First-principles data

Task: estimate the HSE06 with spin-orbit coupling result for gamma-glycine (C2H5O2N).
Answer: Rashba character of the spin texture around the conduction band minimum in HSE06 0.00 %